{"compound": "CoMnB(110) slab", "space_group": "Fmmm, #69", "method": "DFT-r2SCAN", "E_surf [J/m²]": 2.5}
{"compound": "Rb₂GeS₃", "space_group": "C2/m, #12", "method": "DFT-HSE06", "theoretical direct band gap [eV]": 3.49, "theoretical E_g^SOC [eV]": 3.41}
{"compound": "ordered In₀.₅Al₀.₅P", "space_group": "P-4m2, #115", "method": "DFT-HSE06", "lattice thermal conductivity along the a axis at 300 K from the Boltzmann transport equation with HSE06 [W m⁻¹ K⁻¹]": 44.06, "HSE06-BTE κ_l ∥ b at 300 K [W m⁻¹ K⁻¹]": 44.06, "lattice thermal cond. κ_latt ∥ c (T = 300 K, HSE06, Boltzmann eq.) [W m⁻¹ K⁻¹]": 30.36, "Λ_50 at 300 K (phonon BTE, HSE06) [nm]": 346.5, "mean lattice contribution to the thermal conductivity at 300 K with all elements monoisotopic (Boltzmann equation, HSE06) [W m⁻¹ K⁻¹]": 39.60, "four-phonon scattering fraction for heat-carrying phonons at 300 K (BTE, HSE06) [%]": 7.5}
{"compound": "Rh", "space_group": "Pm-3m", "system": "(221) surface", "method": "DFT-r2SCAN", "WF [eV]": 4.5, "expt.": "Rh (phase not stated): work function = 4.8 eV (polycrystal, from Richardson plot, thermionic emission)"}